DFT results

triclinic Ga2BaSiS6 (P1, #1) by r2SCAN+rVV10 → density 3.64 g/cm³, energy above competing phases -18 meV/atom, cohesive energy 4.40 eV/atom [experiment: Ga2BaSiS6 (trigonal, R3): density = 3.622 g/cm³ (calculated from lattice parameters, X-ray)]
triclinic Al2MgCa4Si3O14 (P1, #1) by r2SCAN+rVV10 → density 3.03 g/cm³, energy above competing phases 46 meV/atom, cohesive energy 6.32 eV/atom [experiment: Al2MgCa4Si3O14 (melilite, P-421m): density = 2.95 g/cm³]